Simulation summary

At the PBE+U level, Bi4MnO8 [P63mc] shows an E_f of -1.52 eV atom⁻¹. According to PET-MAD-S 1.6 (machine-learned potential), ordered InP₀.₅Sb₀.₅ [Pmn2₁, #31] has an atomic volume of 29.9 Å³ per atom. According to DFT-PBEsol, W₃N₈ [Cmmm, #65] has a calculated energy gap of 0.00 eV. At the DFT-PBEsol level, Fe₃Co₄Ni₅ [Pmm2, #25] (under +5.4% shear between [001] and [010]) shows a density of states within about 0.4 eV of the Fermi energy of 0.895 states/eV per atom, a spin polarization ratio near the Fermi energy of -45.16 %, a highest spin moment of any atom of 2.731 μB, an elastic strain energy of 14.53 meV atom⁻¹ and a shear stress τ of 8.288 GPa. At the DFT-PBE level, ordered Hf₀.₅Ti₀.₅O₂ [P-4m2, #115] (fixed HfSnO₄ cell) shows an avg. NN distance r_NN of 2.007 angstrom and an average of the 4 shortest interatomic distances from the Ti site of 1.983 angstrom. According to DFT (r2SCAN), Ti₂VTa₂C₅ [R-3m, #166] (+1.5% isotropic strain within the (0001) plane) (remark: doubtful: the k-mesh, or the interpolation on it, may be too coarse) has a density of states within about 0.2 eV of the Fermi energy of 0.351 states/eV per atom. At the GFN1-xTB (tight binding) level, a sheet of MoSSe (+2% uniaxial strain in its plane, at right angles to a shortest lattice vector) shows an elastic strain energy of 2.896 meV atom⁻¹ and an in-plane uniaxial stress (+ tensile, − compressive) of 1.423 N/m. At the DFT-PBE level, B2 MnNi [Pm-3m] (+2.4% biaxial strain in the (110) plane, other dimensions held) (remark: not the ground state) shows an avg. NN distance r_NN of 2.528 angstrom, a min. Ni–1NN distance of 2.528 angstrom and a longest Ni bond length in the first coordination shell of 2.568 angstrom.